With r²SCAN+rVV10, we obtain for an O atom (bonded to S, and to Al of the surface) of intact adsorbed MeSO3H on amorphous Al2O3 with 7.2 OH per nm² (coverage 0.90 per nm²) (remark: one small patch, and a learned potential made the glass; the surface is metastable, as it has a lower form; at best metastable, as a reacted form is lower) a bond length O-S of 1.48 Å, a bond length O-Al (to the surface) of 1.93 Å and a height above the adsorbate-free surface's top heavy atom of -0.1 Å.